Relaxed structures from a DFT study of NO adsorbed on Ru(0001) precovered with 1.3 dmpd per nm²

They can include metastable forms and reference structures, such as a clean host or a free molecule. Learned potentials proposed many of the starting structures, and made any amorphous part.

A slab (C14H22NORu100), relaxed in rev-vdW-DF2 with the first 50 atoms held:
138
Lattice="13.5531 0 0 -6.7765 11.7373 0 0 0 25" pbc="T T F"
Ru 0 1.565 6
Ru 2.711 1.565 6
Ru 5.421 1.565 6
Ru 8.132 1.565 6
Ru 10.842 1.565 6
Ru -1.355 3.912 6
Ru 1.355 3.912 6
Ru 4.066 3.912 6
Ru 6.777 3.912 6
Ru 9.487 3.912 6
Ru -2.711 6.26 6
Ru 0 6.26 6
Ru 2.711 6.26 6
Ru 5.421 6.26 6
Ru 8.132 6.26 6
Ru -4.066 8.607 6
Ru -1.355 8.607 6
Ru 1.355 8.607 6
Ru 4.066 8.607 6
Ru 6.776 8.607 6
Ru -5.421 10.955 6
Ru -2.711 10.955 6
Ru 0 10.955 6
Ru 2.711 10.955 6
Ru 5.421 10.955 6
Ru 1.355 0.782 8.138
Ru 4.066 0.782 8.138
Ru 6.777 0.782 8.138
Ru 9.487 0.782 8.138
Ru 12.198 0.782 8.138
Ru 0 3.13 8.138
Ru 2.711 3.13 8.138
Ru 5.421 3.13 8.138
Ru 8.132 3.13 8.138
Ru 10.843 3.13 8.138
Ru -1.355 5.477 8.138
Ru 1.355 5.477 8.138
Ru 4.066 5.477 8.138
Ru 6.777 5.477 8.138
Ru 9.487 5.477 8.138
Ru -2.711 7.825 8.138
Ru 0 7.825 8.138
Ru 2.711 7.825 8.138
Ru 5.421 7.825 8.138
Ru 8.132 7.825 8.138
Ru -4.066 10.172 8.138
Ru -1.355 10.172 8.138
Ru 1.355 10.172 8.138
Ru 4.066 10.172 8.138
Ru 6.777 10.172 8.138
Ru 5.423 1.564 10.245
Ru 10.839 1.557 10.25
Ru -2.717 6.27 10.231
Ru -5.425 10.955 10.224
Ru -0.007 1.573 10.289
Ru 2.722 1.551 10.275
Ru 8.142 1.56 10.281
Ru -1.353 3.919 10.26
Ru 1.364 3.918 10.283
Ru 4.068 3.919 10.285
Ru 6.779 3.912 10.269
Ru 9.5 3.91 10.282
Ru 0.006 6.255 10.276
Ru 2.711 6.261 10.263
Ru 5.414 6.256 10.277
Ru 8.122 6.26 10.276
Ru -4.063 8.613 10.276
Ru -1.362 8.61 10.271
Ru 1.366 8.598 10.289
Ru 4.059 8.597 10.279
Ru 6.785 8.618 10.272
Ru 5.426 10.944 10.278
Ru -2.72 10.955 10.264
Ru -0.002 10.957 10.282
Ru 2.712 10.952 10.265
Ru 1.346 0.803 12.339
Ru 0.057 3.145 12.344
Ru 2.679 3.099 12.324
Ru 8.126 3.167 12.317
Ru 6.774 5.47 12.332
Ru 9.463 5.484 12.345
Ru -2.686 7.824 12.337
Ru 5.476 7.841 12.329
Ru 8.107 7.81 12.32
Ru -0.02 7.866 12.322
Ru -1.322 10.13 12.345
Ru 4.073 10.12 12.327
Ru 1.37 10.162 12.334
Ru 6.759 10.155 12.346
Ru 9.462 0.745 12.36
Ru 6.815 0.781 12.359
Ru 12.198 0.752 12.352
Ru 5.437 3.171 12.36
Ru -1.328 5.494 12.418
Ru 1.348 5.457 12.405
Ru 4.123 5.454 12.421
Ru 2.718 7.88 12.428
Ru -4.07 10.14 12.424
Ru 4.087 0.823 12.476
Ru 10.825 3.091 12.467
N 2.73 6.263 13.656
C 10.874 1.528 14.08
C 5.454 1.556 14.089
C -2.665 6.014 14.125
C -5.203 11.024 14.123
H 1.447 0.416 14.263
H 6.402 0.961 14.339
H 11.87 1.001 14.313
H 9.847 5.556 14.267
H 10.044 0.864 14.448
H 5.604 2.616 14.437
C -1.607 3.733 14.367
C -2.699 11.274 14.377
H -0.622 3.222 14.516
C -1.532 5.189 14.539
C -3.917 10.471 14.545
H -1.761 10.684 14.531
C 4.202 0.967 14.585
C 10.774 2.906 14.58
H -2.679 7.026 14.569
H 7.463 10.525 14.565
O 2.769 6.242 14.895
H 3.261 2.821 15.188
H 8.698 2.832 15.183
H -0.332 6.818 15.313
H -4.673 8.595 15.329
H 0.453 5.23 15.41
C 3.363 1.779 15.538
C 9.661 3.23 15.544
C -0.514 5.748 15.498
H -2.91 8.841 15.535
C -3.89 9.34 15.541
H 2.359 1.367 15.69
H 9.542 4.304 15.723
H 3.863 1.805 16.523
H 9.881 2.755 16.518
H -0.87 5.63 16.539
H -4.052 9.732 16.563

A slab (C14H22NORu100), relaxed in rev-vdW-DF2 with the first 50 atoms held:
138
Lattice="13.5531 0 0 -6.7765 11.7373 0 0 0 25" pbc="T T F"
Ru 0 1.565 6
Ru 2.711 1.565 6
Ru 5.421 1.565 6
Ru 8.132 1.565 6
Ru 10.842 1.565 6
Ru -1.355 3.912 6
Ru 1.355 3.912 6
Ru 4.066 3.912 6
Ru 6.777 3.912 6
Ru 9.487 3.912 6
Ru -2.711 6.26 6
Ru 0 6.26 6
Ru 2.711 6.26 6
Ru 5.421 6.26 6
Ru 8.132 6.26 6
Ru -4.066 8.607 6
Ru -1.355 8.607 6
Ru 1.355 8.607 6
Ru 4.066 8.607 6
Ru 6.776 8.607 6
Ru -5.421 10.955 6
Ru -2.711 10.955 6
Ru 0 10.955 6
Ru 2.711 10.955 6
Ru 5.421 10.955 6
Ru 1.355 0.782 8.138
Ru 4.066 0.782 8.138
Ru 6.777 0.782 8.138
Ru 9.487 0.782 8.138
Ru 12.198 0.782 8.138
Ru 0 3.13 8.138
Ru 2.711 3.13 8.138
Ru 5.421 3.13 8.138
Ru 8.132 3.13 8.138
Ru 10.843 3.13 8.138
Ru -1.355 5.477 8.138
Ru 1.355 5.477 8.138
Ru 4.066 5.477 8.138
Ru 6.777 5.477 8.138
Ru 9.487 5.477 8.138
Ru -2.711 7.825 8.138
Ru 0 7.825 8.138
Ru 2.711 7.825 8.138
Ru 5.421 7.825 8.138
Ru 8.132 7.825 8.138
Ru -4.066 10.172 8.138
Ru -1.355 10.172 8.138
Ru 1.355 10.172 8.138
Ru 4.066 10.172 8.138
Ru 6.777 10.172 8.138
Ru 2.706 6.259 10.25
Ru 0 1.564 10.267
Ru 2.703 1.568 10.272
Ru 5.424 1.567 10.267
Ru 8.141 1.574 10.285
Ru 10.837 1.575 10.287
Ru -1.366 3.913 10.292
Ru 1.357 3.91 10.284
Ru 4.067 3.909 10.269
Ru 6.788 3.911 10.288
Ru 9.49 3.913 10.254
Ru -2.713 6.258 10.273
Ru 0.015 6.266 10.266
Ru 5.421 6.263 10.269
Ru 8.138 6.254 10.284
Ru -4.07 8.609 10.286
Ru -1.352 8.613 10.268
Ru 1.366 8.606 10.261
Ru 4.066 8.602 10.27
Ru 6.777 8.605 10.276
Ru 2.713 10.95 10.268
Ru 5.42 10.948 10.275
Ru -5.416 10.953 10.26
Ru -2.718 10.96 10.283
Ru -0.005 10.963 10.264
Ru 9.488 0.731 12.33
Ru 6.816 0.805 12.331
Ru 5.455 3.149 12.343
Ru -0.031 3.174 12.331
Ru 2.716 3.166 12.35
Ru 1.335 5.434 12.343
Ru -1.327 5.489 12.325
Ru 6.767 5.488 12.326
Ru -2.743 7.811 12.329
Ru 8.144 7.808 12.338
Ru -1.358 10.176 12.335
Ru 1.349 10.216 12.347
Ru 4.048 10.201 12.324
Ru 1.313 0.807 12.441
Ru 4.101 0.795 12.42
Ru 12.168 0.779 12.36
Ru 8.096 3.1 12.427
Ru 10.899 3.106 12.424
Ru 4.109 5.484 12.354
Ru 9.493 5.538 12.425
Ru -0.024 7.839 12.403
Ru 2.759 7.841 12.441
Ru 5.467 7.812 12.355
Ru -4.047 10.133 12.353
Ru 6.746 10.158 12.36
N 9.498 3.918 13.65
C 3.93 2.216 14.147
C 4.021 6.971 14.126
C -6.741 11.687 14.124
C 0.128 9.213 14.16
H 3.015 2.88 14.286
H 3.959 5.852 14.35
H 1.035 9.874 14.317
C 2.494 0.147 14.36
C 1.556 7.143 14.351
H 6.882 10.572 14.36
H 12.62 0.334 14.524
C 3.782 0.82 14.548
H 1.515 6.031 14.492
H 4.982 7.353 14.539
C 0.264 7.804 14.525
H -4.236 10.775 14.514
C 1.19 0.745 14.564
H 4.803 2.734 14.594
C 2.855 7.749 14.567
H -0.753 9.716 14.595
O 9.516 3.909 14.888
H 0.082 2.501 15.173
H -0.81 6.064 15.24
H -1.778 7.557 15.206
H 3.928 9.523 15.184
H 5.801 0.517 15.287
C -0.772 7.155 15.407
C 4.764 0.234 15.529
C 0.916 1.872 15.529
C 3.116 8.868 15.546
H -2.09 10.875 15.552
H 1.783 2.518 15.706
H 2.239 9.491 15.749
H 4.537 0.599 16.548
H 0.621 1.442 16.503
H -0.533 7.326 16.473
H 3.44 8.429 16.507

A slab (C14H22NORu100), relaxed in rev-vdW-DF2 with the first 50 atoms held:
138
Lattice="13.5531 0 0 -6.7765 11.7373 0 0 0 25" pbc="T T F"
Ru 0 1.565 6
Ru 2.711 1.565 6
Ru 5.421 1.565 6
Ru 8.132 1.565 6
Ru 10.842 1.565 6
Ru -1.355 3.912 6
Ru 1.355 3.912 6
Ru 4.066 3.912 6
Ru 6.777 3.912 6
Ru 9.487 3.912 6
Ru -2.711 6.26 6
Ru 0 6.26 6
Ru 2.711 6.26 6
Ru 5.421 6.26 6
Ru 8.132 6.26 6
Ru -4.066 8.607 6
Ru -1.355 8.607 6
Ru 1.355 8.607 6
Ru 4.066 8.607 6
Ru 6.776 8.607 6
Ru -5.421 10.955 6
Ru -2.711 10.955 6
Ru 0 10.955 6
Ru 2.711 10.955 6
Ru 5.421 10.955 6
Ru 1.355 0.782 8.138
Ru 4.066 0.782 8.138
Ru 6.777 0.782 8.138
Ru 9.487 0.782 8.138
Ru 12.198 0.782 8.138
Ru 0 3.13 8.138
Ru 2.711 3.13 8.138
Ru 5.421 3.13 8.138
Ru 8.132 3.13 8.138
Ru 10.843 3.13 8.138
Ru -1.355 5.477 8.138
Ru 1.355 5.477 8.138
Ru 4.066 5.477 8.138
Ru 6.777 5.477 8.138
Ru 9.487 5.477 8.138
Ru -2.711 7.825 8.138
Ru 0 7.825 8.138
Ru 2.711 7.825 8.138
Ru 5.421 7.825 8.138
Ru 8.132 7.825 8.138
Ru -4.066 10.172 8.138
Ru -1.355 10.172 8.138
Ru 1.355 10.172 8.138
Ru 4.066 10.172 8.138
Ru 6.777 10.172 8.138
Ru 2.71 1.56 10.223
Ru 6.783 3.905 10.247
Ru 0.009 6.249 10.229
Ru -4.073 8.606 10.249
Ru 0.009 1.567 10.274
Ru 5.422 1.579 10.278
Ru 8.133 1.573 10.278
Ru 10.842 1.567 10.264
Ru -1.361 3.902 10.281
Ru 1.359 3.909 10.274
Ru 4.06 3.897 10.261
Ru 9.491 3.912 10.278
Ru -2.706 6.27 10.283
Ru 2.711 6.268 10.279
Ru 5.418 6.268 10.292
Ru 8.135 6.268 10.274
Ru -1.348 8.601 10.263
Ru 1.359 8.608 10.272
Ru 4.065 8.61 10.261
Ru 6.765 8.606 10.279
Ru -2.707 10.943 10.288
Ru 2.72 10.948 10.291
Ru 5.41 10.944 10.278
Ru -5.424 10.97 10.274
Ru -0.004 10.965 10.273
Ru 6.793 0.74 12.33
Ru 1.331 0.773 12.346
Ru 4.078 0.762 12.336
Ru 9.499 0.776 12.337
Ru 12.192 0.782 12.334
Ru -0.024 3.117 12.322
Ru 10.844 3.127 12.334
Ru -1.356 5.449 12.349
Ru 1.377 5.497 12.333
Ru 4.043 5.456 12.334
Ru 9.517 5.453 12.319
Ru -1.324 10.205 12.343
Ru 1.335 10.217 12.323
Ru 6.786 10.23 12.317
Ru 2.683 3.14 12.424
Ru 8.174 3.116 12.365
Ru 6.801 5.507 12.358
Ru 0.04 7.828 12.421
Ru 2.701 7.811 12.398
Ru 5.483 7.801 12.421
Ru 8.089 7.815 12.36
Ru -4.097 10.183 12.352
Ru 4.071 10.225 12.43
Ru 5.462 3.131 12.48
Ru -2.747 7.827 12.46
N 4.085 8.597 13.652
C 2.883 1.72 14.122
C 6.792 3.94 14.095
C -4.089 8.659 14.086
C -0.179 6.462 14.152
H 3.798 1.043 14.256
H 6.751 5.058 14.339
H -1.093 5.79 14.281
C -1.639 8.508 14.347
H -4.05 9.787 14.311
H 7.785 3.541 14.445
C 4.353 3.766 14.376
C 3.048 3.11 14.543
H 4.312 4.876 14.524
C -0.335 7.862 14.537
H 8.483 8.275 14.47
H -1.601 9.622 14.484
H 2.009 1.201 14.569
C 5.652 3.159 14.593
H 0.693 5.953 14.598
C -2.934 7.899 14.579
O 4.109 8.559 14.892
H 6.762 1.405 15.195
H 9.555 6.119 15.194
H 1.043 3.4 15.319
H 0.706 9.595 15.301
H 1.662 8.098 15.361
C 5.922 2.027 15.548
C 2.08 3.703 15.534
H 2.14 4.801 15.527
C 0.648 8.507 15.478
C -3.192 6.78 15.555
H 5.053 1.378 15.706
H -2.307 6.165 15.755
H 6.203 2.448 16.531
H -3.518 7.215 16.517
H 0.329 8.353 16.526
H 2.333 3.367 16.558

A slab (C14H22NORu100), relaxed in rev-vdW-DF2 with the first 50 atoms held:
138
Lattice="13.5531 0 0 -6.7765 11.7373 0 0 0 25" pbc="T T F"
Ru 0 1.565 6
Ru 2.711 1.565 6
Ru 5.421 1.565 6
Ru 8.132 1.565 6
Ru 10.842 1.565 6
Ru -1.355 3.912 6
Ru 1.355 3.912 6
Ru 4.066 3.912 6
Ru 6.777 3.912 6
Ru 9.487 3.912 6
Ru -2.711 6.26 6
Ru 0 6.26 6
Ru 2.711 6.26 6
Ru 5.421 6.26 6
Ru 8.132 6.26 6
Ru -4.066 8.607 6
Ru -1.355 8.607 6
Ru 1.355 8.607 6
Ru 4.066 8.607 6
Ru 6.776 8.607 6
Ru -5.421 10.955 6
Ru -2.711 10.955 6
Ru 0 10.955 6
Ru 2.711 10.955 6
Ru 5.421 10.955 6
Ru 1.355 0.782 8.138
Ru 4.066 0.782 8.138
Ru 6.777 0.782 8.138
Ru 9.487 0.782 8.138
Ru 12.198 0.782 8.138
Ru 0 3.13 8.138
Ru 2.711 3.13 8.138
Ru 5.421 3.13 8.138
Ru 8.132 3.13 8.138
Ru 10.843 3.13 8.138
Ru -1.355 5.477 8.138
Ru 1.355 5.477 8.138
Ru 4.066 5.477 8.138
Ru 6.777 5.477 8.138
Ru 9.487 5.477 8.138
Ru -2.711 7.825 8.138
Ru 0 7.825 8.138
Ru 2.711 7.825 8.138
Ru 5.421 7.825 8.138
Ru 8.132 7.825 8.138
Ru -4.066 10.172 8.138
Ru -1.355 10.172 8.138
Ru 1.355 10.172 8.138
Ru 4.066 10.172 8.138
Ru 6.777 10.172 8.138
Ru 10.841 1.57 10.243
Ru 4.076 8.608 10.232
Ru 0.008 1.562 10.268
Ru 2.712 1.558 10.267
Ru 5.406 1.565 10.265
Ru 8.131 1.569 10.262
Ru -1.358 3.912 10.292
Ru 1.349 3.907 10.27
Ru 4.062 3.905 10.275
Ru 6.774 3.916 10.265
Ru 9.488 3.909 10.269
Ru 8.125 6.248 10.267
Ru -2.712 6.262 10.289
Ru -0.011 6.259 10.258
Ru 2.714 6.273 10.269
Ru 5.415 6.269 10.306
Ru -4.061 8.598 10.274
Ru -1.366 8.612 10.282
Ru 1.37 8.613 10.284
Ru 6.766 8.605 10.284
Ru 2.714 10.938 10.275
Ru 5.414 10.94 10.28
Ru -5.415 10.954 10.276
Ru -2.707 10.95 10.274
Ru -0.008 10.953 10.266
Ru 1.37 0.743 12.329
Ru 4.069 0.746 12.33
Ru 12.217 0.718 12.342
Ru 6.752 0.771 12.35
Ru -0.014 3.111 12.349
Ru 5.413 3.142 12.324
Ru 10.856 3.14 12.344
Ru 4.078 5.439 12.341
Ru -1.397 5.479 12.332
Ru 6.767 5.513 12.339
Ru 9.49 5.495 12.336
Ru -2.723 7.822 12.341
Ru 8.13 7.809 12.339
Ru -4.062 10.158 12.34
Ru -1.36 10.178 12.336
Ru 1.288 10.211 12.323
Ru 6.859 10.167 12.332
Ru 9.483 0.775 12.365
Ru 2.699 3.099 12.436
Ru 8.094 3.125 12.425
Ru 1.348 5.479 12.371
Ru 5.469 7.793 12.42
Ru 0.024 7.856 12.362
Ru 2.638 7.832 12.459
Ru 4.1 10.236 12.473
N 4.09 8.592 13.695
C 7.16 2.229 14.221
C 1.435 2.697 14.21
C 1.42 7.35 14.244
C 4.401 11.634 14.241
H 12.022 0.684 14.287
H 7.013 1.103 14.297
C 9.688 1.933 14.311
H 0.381 3.125 14.286
C 2.432 5.042 14.342
H 10.637 2.536 14.409
H 0.381 7.83 14.353
C 9.86 0.514 14.527
C 8.48 2.744 14.535
H 3.415 5.57 14.467
C 1.263 5.877 14.492
C 2.529 3.589 14.555
H 1.454 1.708 14.696
H 6.323 2.734 14.723
O 4.217 8.518 14.93
H -0.844 5.867 15.025
H 2.01 7.903 15
H 4.719 10.857 14.952
H 2.07 10.423 15.105
H 3.832 2.043 15.349
H 9.525 4.498 15.261
H 7.752 4.62 15.344
H 4.506 3.702 15.416
C 0.125 5.509 15.419
C 3.587 3.103 15.516
C 8.601 3.931 15.46
C 2.206 11.456 15.467
H 7.996 0.161 15.637
H 0.038 4.436 15.623
H 0.289 6.017 16.389
H 2.716 11.388 16.446
H 8.633 3.589 16.512
H 3.23 3.217 16.556
